Calculations on a (100)-oriented Y5PtSe4 surface [No. 139] (6.0 Å thick film) with PBEsol yield a specific surface energy of 1.12 J/m2.
With r2SCAN, we obtain for tungsten at the titanium position (WTi) in TiRhAs [No. 157] (1 out of 9) a substitution energy E_sub of 2.71 eV.
With r2SCAN, we obtain for neutral antisite zinc on the zirconium sublattice (ZnZr) in ZrZn3 [No. 194] (cell size N_atoms = 24) an avg. 1NN radial relaxation around the defect (+ outward, − inward) of -0.107 Å and a largest displacement magnitude among host-lattice atoms of 0.399 Å.
With rev-vdW-DF2, we obtain for a sheet of Ca2SCl2 [R-3m] (1 layer) an electron affinity (EA) of 3.57 eV.